Simulation summary

- GeOF₂ (space group #33): DFT (r2SCAN) strongest IR peak position 892 cm^-1, integrated molar absorption coefficient of the strongest IR line 393 km/mol per formula unit, total integrated infrared absorption intensity per unit volume 19.27 km/mol per Å³, strongest IR peak intensity normalized to the sum of all IR intensities 34 %, highest Γ-point phonon frequency without LO–TO splitting 963 cm^-1
- Zn3Te2S (space group Cmc21): DFT (r2SCAN) (remark: with a line 89% as strong at 277 cm⁻¹) strongest IR peak position 293 cm^-1